r2SCAN+U gives Na<sub>6</sub>NiCl<sub>8</sub> [Fm-3m] a field gradient Vzz (Na) of 0.37 ×10²¹ V/m², a field gradient's asymmetry (Na) of 0.60, a quadrupole coupling size (Na) of 0.933 MHz, a highest NQR line (Na) of 0.494 MHz and a field gradient Vzz (Ni) of 0.00 ×10²¹ V/m².